rhombohedral LAO, Hᵢ-Mg_Al, charge -2, atom: Mg with 6 O at 1.99 to 2.06 Å and 1 H at 2.09 Å, part of the defect; HSE06 ΔSCF on r2SCAN geometries (remark: such values missed their lab check, which had only other elements; the frozen core may make Mg's shifts 10 to 20% too large); core-level Mg 2p binding-energy shift (relative to Mg on Al's site at charge -1): 0.05 eV
HZO (Pc, monoclinic), Mg_Hf-C_O, polar orthorhombic phase, Hf and Zr in alternate (001) planes, charge -2, on the O site with 2 Hf at 2.04 to 2.14 Å and 1 Zr at 2.17 Å, atom: Mg with 6 O at 1.98 to 2.40 Å and 1 C at 2.21 Å, part of the defect; HSE06 ΔSCF on r2SCAN geometries (remark: such values missed their lab check, which had only other elements; the frozen core may make Mg's shifts 10 to 20% too large); core-level Mg 2p binding-energy shift (relative to Mg on Hf's site at charge -2): -0.41 eV
alpha-aluminum oxide (R-3c, rhombohedral), Mg_Al-Cl_O, charge 0, atom: Mg with 5 O at 1.87 to 2.21 Å and 1 Cl at 2.29 Å, part of the defect; r2SCAN ΔSCF (remark: such values missed their lab check, which had only other elements; the frozen core may make Mg's shifts 10 to 20% too large); core-level Mg 2p binding-energy shift (relative to Mg on Al's site at charge -1): 0.76 eV; initial-state part of the Mg 2p shift (relative to Mg on Al's site at charge -1): 0.81 eV; final-state (screening) part of the Mg 2p shift (relative to Mg on Al's site at charge -1): -0.05 eV
h-BN (P63/mmc), Mg on B's site next to Si on B's site, at the measured lattice, charge 0, atom: Mg with 4 N at 1.89 to 2.30 Å, part of the defect; r2SCAN ΔSCF (remark: such values missed their lab check, which had only other elements; the frozen core may make Mg's shifts 10 to 20% too large); core-level Mg 2p binding-energy shift (relative to Mg on B's site at charge -1): 1.45 eV; initial-state part of the Mg 2p shift (relative to Mg on B's site at charge -1): 1.42 eV; final-state (screening) part of the Mg 2p shift (relative to Mg on B's site at charge -1): 0.03 eV
cubic diamond (carbon), Mg_C-Mg_C, charge -2, atom: Mg with 9 C at 1.82 to 2.11 Å and 1 Mg at 2.12 Å, part of the defect; HSE06 ΔSCF on r2SCAN geometries (remark: such values missed their lab check, which had only other elements; one k-point can split like atoms by about 0.3 eV; the frozen core may make Mg's shifts 10 to 20% too large); core-level Mg 2p binding-energy shift (relative to Mg on C's site at charge -2): 2.88 eV
magnesium oxide, Cd_Mg defect, charge 0, atom: Mg with 6 O at 2.01 to 2.11 Å, 4.2 Å from the defect; r2SCAN ΔSCF (remark: such values missed their lab check, which had only other elements; the frozen core may make Mg's shifts 10 to 20% too large); core-level Mg 2p binding-energy shift (relative to the perfect crystal): -0.17 eV; initial-state part of the Mg 2p shift (relative to the perfect crystal): -0.14 eV; final-state (screening) part of the Mg 2p shift (relative to the perfect crystal): -0.03 eV
β-gallium(III) oxide (C2/m, monoclinic), Mg_Ga-Al_Ga, charge -1, on the Ga site with 6 O at 1.94 to 2.08 Å, atom: Mg with 6 O at 1.98 to 2.15 Å, part of the defect; HSE06 ΔSCF on r2SCAN geometries (remark: such values missed their lab check, which had only other elements; the frozen core may make Mg's shifts 10 to 20% too large); core-level Mg 2p binding-energy shift (relative to Mg on Ga's site at charge -1): 0.05 eV